DFT results

formula	symmetry	method	lowest optical phonon at the zone centre (negative if imaginary) [cm⁻¹]
ThGa2C	R-3m, No. 166	PBEsol	-245.1